Simulation summary

- CaVC (P4/nmm): DFT (r2SCAN) magnetic moment 0.00 μ_B/atom
- PuCuHg (Imma): DFT (r2SCAN) density 13.79 g/cc, energy above the convex hull of competing phases 68 meV atom⁻¹, atomization energy per atom 2.72 eV per atom, density of states at the Fermi level 0.83 per eV per atom